{"compound": "reconstructed a-InGaZnO4 surface with OH, further modified with 3.4 HF per nm²", "system": "recoil ejection of Zn from the surface, kick along the outward normal to the Zn atom, which has 3 Zn-O and 1 Zn-F bonds to the surface and lies 1.29 Å below the highest atom, 1.16 nm² cell at 0 K, one trajectory after a recoil of 10.38 eV, the departing fragment being the kicked atoms with any ligands that hung on them, less any that have broken away", "method": "r2SCAN molecular dynamics", "remark": "may be off, as the trajectory didn't conserve energy well; a learned potential made the glass", "Δz(t = 194.8 fs) of the outgoing fragment [Å]": 3.51, "Δz(t = 221.8 fs) of the outgoing fragment [Å]": 4.02, "Δz(t = 251.83 fs) of the outgoing fragment [Å]": 4.51, "Δz(t = 285.1 fs) of the outgoing fragment [Å]": 5.01}
{"compound": "α-quartz SiO2(0001) with 9.7 geminal silanols per nm²", "system": "recoil ejection of Si(OH)2 from the surface, kick along the outward normal to the group Si(OH)2 as a whole, which has 2 Si-O bonds to the surface and whose Si lies 1.00 Å below the highest atom, 1.44 nm² cell at 0 K, one trajectory after a recoil of 17.04 eV, the departing fragment being the kicked atoms with any ligands that hung on them, less any that have broken away", "method": "r2SCAN molecular dynamics", "remark": "may be off, as the trajectory didn't conserve energy well", "Δz(t = 183.05 fs) of the outgoing fragment [Å]": 3.51, "Δz(t = 254.7 fs) of the outgoing fragment [Å]": 4.00, "Δz(t = 310.47 fs) of the outgoing fragment [Å]": 4.51}
{"compound": "rearranged form of bare monoclinic HfO2(001), then modified (O replaced by 2 Br: 2.8 per nm²)", "system": "recoil ejection of HfBr from the surface, kick along the outward normal to the group HfBr as a whole, which has 3 Hf-O and 1 Hf-Br bonds to the surface and whose Hf lies 2.47 Å below the highest atom, 1.06 nm² cell at 0 K, one trajectory after a recoil of 15.04 eV, the departing fragment being the kicked atoms with any ligands that hung on them, less any that have broken away", "method": "r2SCAN molecular dynamics", "remark": "may be off, as the trajectory didn't conserve energy well", "Δz(t = 190.48 fs) of the outgoing fragment [Å]": 3.52}
{"compound": "(100) surface of TiN, initially bare, where 5.6 N per nm² are each replaced by 3 Cl", "system": "recoil ejection of TiCl3 from the surface, kick along the outward normal to the group TiCl3 as a whole, which has 2 Ti-Cl bonds to the surface and whose Ti lies 1.39 Å below the highest atom, 0.71 nm² cell at 0 K, one trajectory after a recoil of 0.7788 eV, the departing fragment being the kicked atoms with any ligands that hung on them, less any that have broken away", "method": "r2SCAN molecular dynamics", "remark": "may be off, as the trajectory didn't conserve energy well", "Δz(t = 66.94 fs) of the outgoing fragment [Å]": 0.51, "Δz(t = 210.09 fs) of the outgoing fragment [Å]": 1.00, "Δz(t = 381.32 fs) of the outgoing fragment [Å]": 1.50, "Δz(t = 541.31 fs) of the outgoing fragment [Å]": 2.00}
{"compound": "clean Mo(110) + 1.2 S/nm²", "system": "recoil ejection of MoS from the surface, kick along the outward normal to the group MoS as a whole with ligands that it shared with its neighbours, which has 10 Mo-Mo and 3 S-Mo bonds to the surface and whose Mo lies 1.66 Å below the highest atom, 0.84 nm² cell at 0 K, one trajectory after a recoil of 10.77 eV, the departing fragment being the kicked atoms with any ligands that hung on them, less any that have broken away", "method": "r2SCAN molecular dynamics", "Δz(t = 173.78 fs) of the outgoing fragment [Å]": 3.99, "Δz(t = 178.03 fs) of the outgoing fragment [Å]": 4.03, "Δz(t = 233.24 fs) of the outgoing fragment [Å]": 4.53}